DFT results

Compound & System & Functional & Minimum bond length r_min(Ce–F) [Å] & Longest Ce–F bond length [Å] & Length of the Ce–O(H) bond [Å] \\
\hline
[CeF₅(OH)]2- (solvent: water) & octahedral, S = 0 & B3LYP-D4/C-PCM with no outer waters & 2.191 & 2.197 & 2.217 \\